With transition-state theory with Eckart tunneling on PW6B95-D3(BJ)//ωB97X-D3(BJ), we obtain for gas-phase ligand exchange between IrF6 and Al(C2H5)3 to form Ir(C2H5)F5 and Al(C2H5)2F (remark: not checked against measurements; in ωB97M-V at 300 °C it's limited by collisions, so only an upper bound; overstated, as the saddle lies below the reactants; the pair may be trapped as a complex; strong spin-orbit coupling is left out) a log10 rate constant (cm3 molecule-1 s-1, 100 °C, high-P limit) of -9.6, a log10 rate constant (cm3 molecule-1 s-1, 200 °C, high-P limit) of -9.6, a log10 rate constant (cm3 molecule-1 s-1, 300 °C, high-P limit) of -9.5 and a log10 rate constant (cm3 molecule-1 s-1, 400 °C, high-P limit) of -9.5.
With transition-state theory with Eckart tunneling on r2SCAN-D4//ωB97X-D3(BJ) (ωB97X-V for some structures), we obtain for the gas-phase reaction MoOF4 + Si(NH2)4 → Mo(OSi(NH2)3)(NH2)F4 (second reactant: a molecular model of an amino group; surface modeled: silicon nitride) (remark: not checked against measurements; part of the path wasn't followed, so the barrier may be higher) a log10 rate constant (cm3 molecule-1 s-1, 100 °C, high-P limit) of -22.2, a log10 rate constant (cm3 molecule-1 s-1, 200 °C, high-P limit) of -20.7, a log10 rate constant (cm3 molecule-1 s-1, 300 °C, high-P limit) of -19.7 and a log10 rate constant (cm3 molecule-1 s-1, 400 °C, high-P limit) of -19.0.
With transition-state theory with Eckart tunneling on r2SCAN-D4//ωB97X-D3(BJ), we obtain for the addition reaction MoO2Cl2 + SiH4 → MoH(O)(SiH3O)Cl2 in the gas phase (remark: not checked against measurements; may be far slower at low pressure) a log10 rate constant (cm3 molecule-1 s-1, 100 °C, high-P limit) of -24.8, a log10 rate constant (cm3 molecule-1 s-1, 200 °C, high-P limit) of -22.4, a log10 rate constant (cm3 molecule-1 s-1, 300 °C, high-P limit) of -20.7 and a log10 rate constant (cm3 molecule-1 s-1, 400 °C, high-P limit) of -19.6.
Calculations on the oxidative addition Rh(CH2CHCH2)(CO)2(g) + H2(g) → RhH2(CH2CHCH2)(CO)2(g) with transition-state theory with Eckart tunneling on PBE0-D3(BJ)//ωB97X-D3(BJ) (remark: the same calculation in ωB97M-V missed its lab check on rates; may be far slower at low pressure) yield a log10 rate constant (cm3 molecule-1 s-1, 100 °C, high-P limit) of -18.5, a log10 rate constant (cm3 molecule-1 s-1, 200 °C, high-P limit) of -17.1, a log10 rate constant (cm3 molecule-1 s-1, 300 °C, high-P limit) of -16.2 and a log10 rate constant (cm3 molecule-1 s-1, 400 °C, high-P limit) of -15.6.